bare W(110) surface, ordered monolayer of the phosphonic acid C18H39O3P (R-PO(OH)2 → RPO3H* + ½ H2, R = octadecyl), 4.72 molecules/nm², 1 per cell by BEEF-vdW on rev-vdW-DF2 geometries (remark: this kind of calculation missed its lab check; such changes were mostly too negative) -> change in work function on coating -3.04 eV
bare Ag(111), ordered monolayer of the amine C4H11N (R-NH2 → RNH2*, R = butyl), 4.63 molecules per nm², 1 per cell by rev-vdW-DF2 (remark: this kind of calculation missed its lab check; such changes were mostly too negative) -> change in work function on coating -2.36 eV
bare AlN(10-10), ordered monolayer of the alcohol C18H38O (R-OH → RO* + H*, R = octadecyl, H* on a surface anion), 2.59 molecules per nm², 2 per cell by BEEF-vdW on rev-vdW-DF2 geometries (remark: this kind of calculation missed its lab check; such changes were mostly too negative) -> change in work function on coating (the step in the vacuum level, with no band bending) -0.16 eV
bare TiO₂(110) in the rutile structure, ordered monolayer of the carboxylic acid C7HF5O2 (R-COOH → RCOO* + H*, R = pentafluorophenyl, H* on a surface anion), 2.09 molecules/nm², 2 per cell by BEEF-vdW on rev-vdW-DF2 geometries (remark: this kind of calculation missed its lab check; sensitive to the slab's thickness; such changes were mostly too negative) -> change in work function on coating (the step in the vacuum level, with no band bending) -0.47 eV
adsorbate-free RuO₂(110), ordered monolayer of the thiol C4H10S (R-SH → RS* + H*, R = butyl, H* on a surface anion), 3.4 molecules/nm², 2 per cell by r²SCAN+rVV10 on rev-vdW-DF2 geometries (remark: this kind of calculation missed its lab check; r2SCAN+rVV10's magnetism here may be an artefact; such changes were mostly too negative; without spin, though the layer may be magnetic) -> change in work function on coating -0.75 eV
bare Pt(111) surface, ordered monolayer of the carboxylic acid C11H5F17O2 (R-COOH → RCOO* + ½ H2, R = 1H,1H,2H,2H-perfluorodecyl), 3.75 molecules/nm², 1 per cell by rev-vdW-DF2 (remark: this kind of calculation missed its lab check; such changes were mostly too negative) -> change in work function on coating 0.13 eV
bare Ni(111), ordered monolayer of the thiol C8H18S (R-SH → RS* + ½ H2, R = octyl), 5.5 molecules per nm², 2 per cell by optB88-vdW on rev-vdW-DF2 geometries (remark: this kind of calculation missed its lab check; such changes were mostly too negative; noisy by about 0.05 eV) -> change in work function on coating -1.77 eV
bare Rh(111) surface, ordered monolayer of the alcohol C18H38O (R-OH → RO* + ½ H2, R = octadecyl), 4.02 molecules/nm², 1 per cell by optB88-vdW on rev-vdW-DF2 geometries (remark: this kind of calculation missed its lab check; such changes were mostly too negative; noisy by about 0.05 eV) -> change in work function on coating -2.01 eV
adsorbate-free NiAl(110), ordered monolayer of the thiol C12H10S (R-SH → RS* + ½ H2, R = biphenyl-4-yl), 3.46 molecules/nm², 2 per cell by r²SCAN+rVV10 on rev-vdW-DF2 geometries (remark: this kind of calculation missed its lab check; such changes were mostly too negative) -> change in work function on coating -1.33 eV
bare Au(111) surface, ordered monolayer of the phosphonic acid C12H11O3P (R-PO(OH)2 → RPO3H* + ½ H2, R = biphenyl-4-yl), 3.92 molecules/nm², 2 per cell by rev-vdW-DF2 (remark: this kind of calculation missed its lab check; such changes were mostly too negative; without the herringbone reconstruction) -> change in work function on coating -0.91 eV
bare SnO₂(110) in the rutile structure, ordered monolayer of the carboxylic acid C13H10O2 (R-COOH → RCOO* + H*, R = biphenyl-4-yl, H* on a surface anion), 4.66 molecules/nm², 2 per cell by optB88-vdW on rev-vdW-DF2 geometries (remark: this kind of calculation missed its lab check; sensitive to the slab's thickness; such changes were mostly too negative; not every molecule is bonded to the surface; protons moved, so the layer isn't quite the equation's product) -> change in work function on coating (the step in the vacuum level, with no band bending) -2.84 eV
adsorbate-free ZrN(100), ordered monolayer of the thiol C8H18S (R-SH → RS* + ½ H2, R = octyl), 3.18 molecules/nm², 1 per cell by optB88-vdW on rev-vdW-DF2 geometries (remark: this kind of calculation missed its lab check; such changes were mostly too negative; noisy by about 0.05 eV) -> change in work function on coating 0.90 eV